[r2SCAN+rVV10] H-covered AlN(0001)-2×2 with N adatoms, neutral Y atom on Al's site, 1.00 nm² cell: mean length of the Y atom's bonds to the host (in the top atomic layer (a covered site)) = 2.19 Å, mean length of the Y atom's bonds to the host (in the top atomic layer (a site that bears an adatom)) = 2.29 Å, mean length of the Y atom's bonds to the host (in the third atomic layer) = 2.26 Å, mean length of the Y atom's bonds to the host (in the fifth atomic layer) = 2.17 Å